Calculated properties

Formula; Method; Remark; Energy of a form that breaks surface bonds, relative to the lowest intact form [eV]
a 3-atom Pd cluster on monolayer 1T-HfS2; r²SCAN+rVV10; "this method missed its lab check; reactions weren't searched for, so a lower one may exist"; 0.00
5-atom Mo cluster on the bare, p(2×2)-reconstructed Si(100) surface with buckled dimers; r²SCAN+rVV10; "this method missed its lab check; reactions weren't searched for, so a lower one may exist"; -1.63
3-atom copper cluster adsorbed on the α-cristobalite SiO2(101) surface bearing 2.4 trimethylsiloxy and 2.4 OH groups per nm²; r²SCAN+rVV10; "this method missed its lab check; reactions weren't searched for, so a lower one may exist"; -0.92